First-principles data

rev-vdW-DF2//r2SCAN+rVV10 predicts that the removal of one surface atom as CH4(g) on 4H-SiC(0001), with one H on each top Si atom, after adsorbing 4.1 H per nm² (0.98 nm² cell) (remark: not checked against measurements; a rebuilt layer, which a real surface needn't reach; an upper bound; on the hexagonally stacked one of this polytype's two terraces) has an E_removal (easiest site found, any ligands from the surface) of 1.62 eV. r2SCAN+rVV10 predicts that an antipolar Pbca HfO2 (100) slab in vacuum (8 cation layers) (indices based on a 10.0 × 5.2 × 5.0 Å unit cell, bare surfaces) (remark: not checked against measurements) has a tensile (+) or compressive (−) surface stress along the cell's 5.04 Å axis of -2.25 N/m, a diagonal component of the surface stress tensor perpendicular to the 5.04 Å lattice vector (tension taken as positive) of 0.88 N/m and an abs. shear surface stress (along the 5.04 Å cell axis) of 0.01 N/m. ωB97M-V//ωB97X-D3(BJ) gives the gas-phase dissociation Ni(CO)2(NMe3)⁺ → Ni(CO)2 + NMe3⁺ (remark: not checked against measurements; the double hybrid and the other functionals disagree) a fragmentation energy at 0 K of 2.54 eV. r²SCAN predicts that an O atom (bonded to 1 In, 1 Ga and 1 Zn; 3.54 Å from the defect) at an O vacancy holding one H (charge -1; as H on metal; the missing O was bonded to 2 Ga and 2 Zn; nearest metals Ga at 1.8 Å, Zn at 2.5 Å, Ga at 2.9 Å, In at 3.3 Å and Zn at 3.5 Å) in a-InGaZnO4 (low density, 5.24 g/cc) (remark: such values missed their lab check; a learned potential made the glass; it may ionize in a larger cell; metals trap two of the electrons, and in HSE06 such forms are almost never as stable as charge +1; includes a lasting rearrangement of the glass) has a NQCC C_Q for ¹⁷O of 4.36 MHz and an EFG asymmetry parameter η of 0.23. PBEsol ΔSCF on r2SCAN geometries gives a H–Ge defect pair (H_i–Ge_Si) in α-quartz SiO2 (charge -1, atom: O with 1 Si at 1.59 Å and 1 Ge at 1.89 Å, 1.7 Å from the defect) (remark: such values missed their lab check) an O 1s XPS chemical shift relative to the defect-free host of -2.85 eV. r2SCAN+rVV10 predicts that the reaction N-H* + SiH2Cl2 → N-SiH2Cl* + HCl (first ligand exchange) on β-Si3N4(0001) with 6.0 surface NH2 and 6.0 surface NH species per square nanometre (in-plane supercell area 1.50 nm²) (remark: the saddle may be that of another motion) has a zero-point energy correction to the activation energy from the adsorbed state of -0.05 eV and a zero-point energy correction to the transition-state energy relative to the separated reactants of 0.03 eV. r2SCAN+rVV10 gives the reaction SiHCl(g) → SiHCl* (addition to dangling bonds; the Si atom bridges the two sites) at the two atoms of the upper terrace's last dimer (bare Si and bare Si) on clean Si(001)-(2×1) with rebonded SB steps (in-plane supercell area 4.73 nm²) (remark: the steps were kept buckled, though a level form with spins is lower in some methods) a zero-point energy correction to the reaction energy from the separated reactants to the product of 0.11 eV. RPBE on rescaled r2SCAN geometries gives a free-standing (110) nanofilm (thickness 1.81 nm) of Mo1 Si2 (I4/mmm, tetragonal) (8 atomic planes, ordered array of 5.6 N adatoms per nm² on the upper surface) (remark: this method missed its lab check on elements' work functions) an average work function of the top and bottom surfaces of 4.40 eV. HISS predicts that a Si dangling bond (backed by one Ge, one O and one Si) near the interface of HfO2/SiO2 on Si0.75Ge0.25(001) strained to Si (0.6 Å into the Si0.75Ge0.25 from interface 1, the upper (001) face of Si0.75Ge0.25 against SiO2, total charge 0, reaction: Si-H + H2O → Si-OH + H2) (remark: one path at one site in one model; the molecule starts bonded to another atom; not checked against measurements) has a barrier for the forward reaction of 3.59 eV. optB88-vdW//rev-vdW-DF2 gives N2H4 adsorbed on the Ru(0001) surface precovered with 9.8 × 10^14 O atoms/cm² (slab cell with a surface area of 1.02 nm²) (remark: the same calculation in rev-vdW-DF2 missed its lab check on clean surfaces) an adsorption energy, with more negative values meaning stronger binding of -1.98 eV and a coverage-induced change in adsorption energy from the clean surface (positive if weaker) of -0.30 eV. r²SCAN predicts that Au on Zn's site in wurtzite ZnO (P63mc) (remark: the spin is unsure) has a no. of unpaired electrons for defect charge +1 of 0.0, a no. of unpaired electrons for defect charge 0 of 1, a no. of unpaired electrons for defect charge -1 of 0.0 and an Au site-projected magnetic moment inside the PAW augmentation sphere, defect charge 0 of 0.32 μB. HSE06 predicts that Re on Ga's site in wurtzite GaN (P63mc) (net spin 2 μB at charge +2 and 1 μB at charge +1) (remark: such values missed their lab check) has a reorganization energy in charge state +2, from the optimized geometry of charge state +1 of 0.58 eV, a S (q = +2, from the q = +1 geometry) of 16, an energy of the effective phonon mode at charge +2, 1D configuration coordinate for the +2/+1 transition of 30 meV, a reorganization energy in charge state +1, from the optimized geometry of charge state +2 of 0.54 eV, a S (q = +1, from the q = +2 geometry) of 15 and an energy of the effective phonon mode at charge +1, 1D configuration coordinate for the +2/+1 transition of 29 meV. HSE06 gives a Ti vacancy defect (Vac_Ti) in rutile TiO2 (P42/mnm, tetragonal) (charge -3, spin 1/2, about C1 symmetry, nucleus: O with 3 Ti at 1.93 to 2.01 Å, 2.66 Å from the atom with the most spin) (remark: this charge is never the stable one) a principal component of A(¹⁷O) with the smallest absolute value of -0.93 MHz, a ¹⁷O principal hyperfine coupling constant (middle by magnitude) of -1.27 MHz, a principal component of A(¹⁷O) with the largest absolute value of -11.9 MHz and an A_iso^core(¹⁷O) of 2.85 MHz. PBE0-D3(BJ) on r2SCAN+rVV10 geometries gives the reaction La-O + H2O → La-OH + H-O of one molecule with one La-O bond in amorphous LaAlO3 (at one 2.5 Å bond picked for a low transition state, with the attacked La bonded to 6 O, and the leaving O to 1 Al and 3 La at angles of 91°, 111° and 141° to the bond) (remark: barely checked against measurements; a learned potential made the glass; other bonds change too; probably about 0.2 eV too low, to judge by coupled cluster on molecules; the search is unsure in glasses with a metal; next to no barrier is left with zero-point energy; the attacked bond doesn't fully break) a transition-state energy above the molecule's lowest state beside the bond of 0.04 eV. PBE0-D3(BJ)//ωB97X-D3(BJ) gives the gas-phase dissociative electron attachment e⁻ + (CH2SiCl2)2 → C2H4Cl3Si2⁻ (SMILES Cl[Si]1C[Si](Cl)(Cl)C1) + Cl (parent molecule: 1,1,3,3-tetrachloro-1,3-disilacyclobutane) (remark: not checked against measurements) an E_th (thermochemical, 0 K) of 2.41 eV. HSE06 on r2SCAN geometries predicts that a Zn atom (neighbours O at 1.92, 1.94, 2.08 and 2.30 Å; nearest metal Ga at 2.79 Å; 5.45 Å from the defect) at an O vacancy holding one H (charge 0; as H on metal; the missing O was bonded to 2 Ga and 1 Zn; nearest metals Zn at 1.8 Å, Ga at 1.9 Å, Zn at 2.5 Å, Ga at 2.8 Å and Ga at 3.3 Å) in Ga-Zn-O in the amorphous phase (Ga:Zn at. ratio 1:1) (remark: not checked against measurements; a learned potential made the glass; the isotropic part lacks core polarization; this form is never the stable one in HSE06) has a zinc-67 isotropic hyperfine constant of 18.3 MHz, a smallest-magnitude principal value of the ⁶⁷Zn hyperfine tensor of 10.1 MHz, a principal ⁶⁷Zn HFCC (middle in magnitude) of 18.9 MHz and a principal value of A(⁶⁷Zn) with the largest magnitude of 26.0 MHz. BEEF-vdW on rescaled rev-vdW-DF2 geometries predicts that Cl in place of one Si atom in the top plane of the Si/Ti-terminated C54-TiSi2(131) surface (off-site relaxation of Cl, indices for a cell with a < b < c) (remark: the same calculation in rev-vdW-DF2 missed its lab check on pure metals) has a substitutional formation energy E_f (μ_Cl from gaseous HCl minus 1/2 H2, μ_Si from bulk solid Si) of -1.59 eV and an energy of segregation from the corresponding site 4.6 Å deep to this site (negative if favorable) of -3.59 eV. r2SCAN on r2SCAN+rVV10 geometries predicts that a surface Ru atom (bonded to 6 Al and 4 Ru, and to O of the adsorbate; level with the adsorbate-free surface's top heavy atom; one of 2 alike) beside reacted RuO4 (split into O2Ru (on Al and Ru) and 2 × O (on Al and Ru)) on RuAl(110) (clean surface) (coverage = 1.00/nm2) (remark: other products may be lower) has a ground-state q_Bader(Ru) of -1.27 e, a Bader charge on core-ionised Ru, counting the hole's positive charge of -1.20 e and a max–min spread in initial-state Ru 3d5/2 chemical shifts among like atoms of 0.09 eV. rev-vdW-DF2 predicts that CH3N(CH)CH3 adsorbed on Al/Rh-terminated RhAl(110) (remark: this method missed its lab check) has a formation energy w.r.t. CH4(g) + NH3(g) + H2(g) of 2.72 eV. r²SCAN predicts that wurtzite GaN with La on 8.33% of the cation sites ((0001) film at +2% biaxial strain, one quasi-random Ga44La4N48 cell, single domain) (remark: not checked against measurements) has an elastic stiffness coefficient c11 (Voigt notation) of 273 GPa, an elastic stiffness coefficient c12 (Voigt notation) of 101 GPa, an elastic stiffness coefficient c13 (Voigt notation) of 91 GPa, an elastic stiffness coefficient c33 (Voigt notation) of 307 GPa and an elastic stiffness coefficient c44 (Voigt notation) of 84 GPa. scalar-relativistic PBE0 predicts that an isolated pair of neutral Sn and I atoms (lowest electronic state found, head-on collision, by centre-of-mass energy) (remark: not checked against measurements) has a distance of closest approach r_0 at E = 1000 eV of 0.739 angstrom and a distance of closest approach r_0 at E = 3000 eV of 0.532 angstrom. r2SCAN-D4//ωB97X-D3(BJ) predicts that the gas-phase dissociative ionization e⁻ + InH(NH2) → InH + NH2⁺ + 2 e⁻ (remark: not checked against measurements) has an E_th (thermochemical, 0 K) of 12.78 eV. r2SCAN+rVV10 gives isolated Au atom on suspended pristine single-layer h-BN (at the top of the penetration barrier) a distortion energy of the sheet of 11.82 eV. HSE06-D3(BJ)//r2SCAN+rVV10 predicts that the reaction O-H* + InMe3 → O-InMe2* + CH4 (first ligand exchange) on hydroxylated MgO(111), with 13.1 bridging OH per nm² (A_cell = 0.91 nm²) has a calculated HOMO–LUMO gap of the thin slab before reaction (including surface states) of 3.84 eV, an E_HOMO (slab, vs. vacuum, before reaction) of -4.51 eV, a vacuum-referenced LUMO level of the slab prior to the reaction of -0.67 eV, a calculated gap between the highest occupied and lowest unoccupied levels of the thin slab at the transition state (surface states included) of 3.40 eV, a calculated thin-slab band gap including surface states after the reaction and removal of any gaseous product of 3.84 eV and an energy of the slab's highest occupied state with respect to vacuum after reaction and desorption of any gaseous byproduct of -5.65 eV.